1. Bi1 Ga3 (Pm-3m): DFT (r2SCAN) ε′(633 nm) -34, imaginary permittivity ε″ at 633 nm 16
2. Ni1 Sc2 (Pnma): DFT (r2SCAN) CIE 1976 lightness 75, a* (CIELAB colour) 1, CIELAB b* 4, chroma in the CIE L*a*b* colour space 4
3. Bi2 Hf3 Ni4 Sb2 (I-42m): DFT (r2SCAN) compression modulus 115 GPa
4. Ag1 Cl12 Mn5 (C2/m): hybrid DFT (HSE06) size of the largest magnetic moment inside any manganese atomic sphere 4.50 Bohr magnetons, size of the largest magnetic moment inside any silver atomic sphere 0.41 Bohr magnetons, size of the largest magnetic moment inside any chlorine atomic sphere 0.19 Bohr magnetons
5. Al2 Na1 O6 W1 (C2/c): r2SCAN+U E_hull 75 meV atom⁻¹, calculated density 5.16 g/cm³
6. F5 Mg1 Mo1 (C2/c): r2SCAN+U calculated minimum direct band gap 4.29 eV
7. Ba1 In7 Mg5 (Imm2): DFT (r2SCAN) electric field gradient Vzz at Ba 1.62 ×10²¹ V/m², barium electric field gradient (EFG) asymmetry parameter 0.98, absolute value of the nuclear quadrupole coupling constant of barium 9.25 MHz, max. NQR freq. (Ba) 5.31 MHz
8. Be1 Cr4 Cu1 S8 (F-43m): DFT (r2SCAN) ε′(633 nm) 11, imaginary permittivity ε″ at 633 nm 4.9
9. Fe3 Ir1 (Immm): DFT (r2SCAN) enthalpy of formation -0.16 eV/atom
10. Al9 Er1 Ni3 (R32): DFT (r2SCAN) imaginary part of the interband dielectric function at 0.5 eV 25, imaginary part of the interband dielectric function at 0.75 eV 13, imaginary part of the interband dielectric function at 1 eV 17, imaginary part of the interband dielectric function at 1.25 eV 20, imaginary part of the interband dielectric function at 1.5 eV 23, imaginary part of the interband dielectric function at 2 eV 21
11. As3 Lu1 Zn3 (P63/mmc): r2SCAN shifted to the HSE06 gap calculated offset of the absorption onset above the band gap 1.12 eV, absorption threshold for vertical transitions at α = 10 μm⁻¹ 2.33 eV, α at 589 nm (direct transitions only) 5.0 per μm, ideal solar cell efficiency η (thickness L = 0.5 μm, direct absorption) 7.8 %
12. Cu1 Ge3 Ir4 La2 (P-4m2): DFT (r2SCAN) bare Drude plasma energy 3.24 eV, lowest bare plasma energy over all polarisations 2.03 eV, ħω of the lowest plasmon 15.15 eV, solar absorptance at zero transmittance 46 %, luminous transmittance of a 10 nm thick film 24 %, spectral extent of optical hyperbolicity 0.00 eV
13. Na2 O7 Pa2 Rb1 (I4/mmm): DFT (r2SCAN) volume per atom 15.9 Å^3/atom
14. Mo2 Nb1 Ti2 (R-3m): DFT (r2SCAN) imaginary part of the interband dielectric function at 0.5 eV 130, imaginary part of the interband dielectric function at 0.75 eV 81, imaginary part of the interband dielectric function at 1 eV 48, imaginary part of the interband dielectric function at 1.25 eV 35, imaginary part of the interband dielectric function at 1.5 eV 35, imaginary part of the interband dielectric function at 2 eV 24
15. B5 Ir2 Rh1 W2 (Imm2): DFT (r2SCAN) free-carrier plasma frequency 4.10 eV, vF,rms 4.85 ×10⁵ m/s, interconnect figure of merit ρλ 15.1 ×10⁻¹⁶ Ω m², smallest principal plasma frequency 3.31 eV, maximum plasma frequency 4.59 eV, resistivity scaling figure of merit ρλ for the best axis 12.0 ×10⁻¹⁶ Ω m²
16. Bi1 Se4 Tb1 Tl2 (P2/m): r2SCAN+rVV10 average Tl Bader charge 0.56 e, average Tb Bader charge 1.87 e, average Bi Bader charge 1.17 e, average Se Bader charge -1.04 e
17. Au1 Sc1 Sn1 Te3 (P21/m): r2SCAN+rVV10 calculated band gap 0.35 eV
18. Nb4AuC2As (P-6m2): DFT (r2SCAN) average Bader volume of Nb 12.7 Å³, average Bader volume of Au 23.7 Å³, average Bader volume of C 11.7 Å³, average Bader volume of As 19.7 Å³
19. C12H13N3 (P-1): r2SCAN+rVV10 me* 3.90 m0
20. Ba2 Sr1 Te3 (P-3m1): r2SCAN+rVV10 me* 0.38 m0
21. Gd1 Si1 Te3 (R-3): r2SCAN+rVV10 shifted to the HSE06 gap calculated offset of the absorption onset above the band gap 0.21 eV, absorption threshold for vertical transitions at α = 10 μm⁻¹ 2.22 eV, α at 589 nm (direct transitions only) 7.5 per μm, ideal solar cell efficiency η (thickness L = 0.5 μm, direct absorption) 24.2 %
22. C2 Dy2 Re1 (Pnma): DFT (r2SCAN) (remark: metallic, and in good metals electrons carry most of the heat) Pugh's ductility index (B/G) 1.67, speed of sound (longitudinal) 4.70 km/s, transverse wave speed cT 2.71 km/s, mean sound velocity vm 3.01 km/s, ΘD 352 K, minimum lattice thermal conductivity κ_min 0.87 W/(m·K)
23. Cr4 V1 W3 (P4/mmm): DFT (r2SCAN) electronic DOS at the Fermi energy 0.33 per eV per atom
24. La1 Pd5 Sc4 (P4/mmm): DFT (r2SCAN) average Bader volume of La 22.3 Å³, average Bader volume of Sc 10.9 Å³, average Bader volume of Pd 24.9 Å³